Calculated properties

Cl replacing one S atom in isolated 1L puckered GeS | dielectric-dependent range-separated hybrid r²SCAN (remark: the same atoms are lower as another defect; such values missed their lab check) | (+1/0) donor level above the valence band: 1.72 eV | (+1/0) donor level below the conduction band: 1.74 eV | defect level ε(+1/0) with respect to the vacuum level: -4.42 eV | (0/−1) acceptor level above the valence band: 2.12 eV | (0/−1) acceptor level below the conduction band: 1.34 eV | defect level ε(0/-1) with respect to the vacuum level: -4.03 eV
*CH2CHCCH2O + *O → *CHCHCCH2O + *OH on Ru(10-11) | r²SCAN+rVV10//rev-vdW-DF2 (remark: the same calculation in rev-vdW-DF2 missed its lab check) | energy barrier measured from the isolated adsorbed reactants: 1.31 eV
calcium-doped ZrO2 in the polar Pca2_1 phase, Ca on 3.12% of cation sites with compensating V_O on 1.56% of O sites, (001)-oriented film at +3% epitaxial strain, biaxial, one Zr31CaO63 special quasirandom structure, uniform switching in which polar layers become spacers and vice versa | r²SCAN+rVV10 (remark: not checked against measurements) | energy of the switched state relative to the initial state, with the dopant sites unchanged: 7.2 meV per formula unit | half of the polarisation reversal 2P_s along the c-axis: 36.4 μC/cm²
NiAl (Pm-3m), Rh migration by the vacancy mechanism, on Ni's site, paired with a vacancy of Ni | optB86b-vdW on r²SCAN geometries (remark: not checked against measurements) | binding energy of the solute–vacancy pair (positive values mean binding): 0.03 eV
bixbyite indium(III) oxide, Cu_In defect, 6-coordinate In site, mean In–O bond length 2.18 Å, spin-only moments 2 μB (charge 0) and 1 μB (charge -1), charge -1 in a higher-lying local minimum | HISS (remark: such values missed their lab check) | Franck–Condon relaxation energy in charge state 0 after a vertical transition from charge state -1: 1.04 eV | Huang–Rhys S of the final charge state 0 after a vertical transition at the geometry of charge state -1: 25 | effective phonon energy at charge 0, 0/-1 configuration coordinate: 37 meV | Franck–Condon relaxation energy in charge state -1 after a vertical transition from charge state 0: 1.10 eV | Huang–Rhys S of the final charge state -1 after a vertical transition at the geometry of charge state 0: 31 | effective phonon energy at charge -1, 0/-1 configuration coordinate: 32 meV
In(acac)3 adsorbed on amorphous InGaZnO4 with 6.9 OH per nm², coverage 0.43 per nm², intact | r²SCAN+rVV10 (remark: not checked against measurements; partly dissociated, with a bond stretched by over 18%; one small patch, and a learned potential made the glass; the surface is metastable, as it has a lower form; a bond of the surface opens) | E_slab+ads − E_slab − E_ads,free: -2.04 eV
θ-TaN (P-6m2), Ge migration by the vacancy mechanism, path: the lowest for long-range travel within one plane, on Ta's site, paired with a vacancy of Ta | PBEsol (remark: a rival form or path lies close; not checked against measurements) | volume of migration, defined as +∂Em/∂p: 3.4 Å^3 | strain derivative of the migration barrier for biaxial strain in the (001) plane (tensile positive): -127 meV/% | lowest (signed) strain coefficient of the migration energy among orientations, under uniaxial tension along [100]: -73 meV/% | (∂Em/∂ε)_max over orientations, uniaxial stress along [100], tension positive: 11 meV/%
WSi2 (tungsten disilicide) (I4/mmm), dissolved Pt, chemical potentials bounded by the elemental phases or spontaneous vacancy formation, competing compounds not considered | optB86b-vdW on r²SCAN geometries (remark: the same calculation in r2SCAN missed its lab check; may not be converged with the cell's size; this route is in doubt) | activation energy for W-vacancy-mediated diffusion at equilibrium under W-rich conditions, referenced to the most stable site: 9.36 eV | equilibrium activation energy Q for diffusion via Si vacancies in the W-rich limit, measured from its lowest-energy site: 2.08 eV | equilibrium activation energy Q for diffusion via W vacancies in the Si-rich limit, measured from its lowest-energy site: 7.89 eV | activation energy for Si-vacancy-mediated diffusion at equilibrium under Si-rich conditions, referenced to the most stable site: 3.37 eV